First-principles data

rhombohedral LuMg2SbO6 in R3 by HSE06 => theoretical direct gap Eg^dir 5.36 eV
CuAu-ordered In0.5Ga0.5Sb in P-4m2 by HSE06 => theoretical direct gap Eg^dir 0.39 eV, theoretical band gap with SOC 0.13 eV; vs experimental value: In0.5Ga0.5Sb (alloy, F-43m): band gap = 0.43 eV
triclinic Ba2FeZr3F20 in P1 by HSE06 => theoretical direct gap Eg^dir 2.96 eV
GaAs by r²SCAN => theoretical direct gap Eg^dir 0.96 eV; vs experimental value: band gap = 1.43 eV (bulk)
AgBiO2 in P21/m by HSE06 => theoretical direct gap Eg^dir 2.83 eV, theoretical band gap with SOC 2.11 eV
orthorhombic KCu2VS4 in Ama2 by HSE06 => theoretical direct gap Eg^dir 2.17 eV
RbTaO3 in R-3 by HSE06 => theoretical direct gap Eg^dir 6.07 eV, calculated density 6.34 g cm⁻³, energy above the lowest-energy combination of other phases -18 meV per atom
orthorhombic PbCN2 in Pnma by HSE06 => theoretical direct gap Eg^dir 2.88 eV, theoretical band gap with SOC 2.35 eV
tetragonal Zn2SnSiP4 in I-4 by HSE06 => theoretical direct gap Eg^dir 2.14 eV, theoretical band gap with SOC 1.90 eV
tetragonal Na2InAlTe4 in I-4 by HSE06+D3 => theoretical direct gap Eg^dir 2.57 eV, theoretical band gap with SOC 2.39 eV, calculated density 4.44 g cm⁻³, energy above the lowest-energy combination of other phases 57 meV per atom
orthorhombic MgTa2N4 in Cmcm by HSE06 => theoretical direct gap Eg^dir 1.86 eV
orthorhombic SnIrSe in Pbca by HSE06 => theoretical direct gap Eg^dir 1.27 eV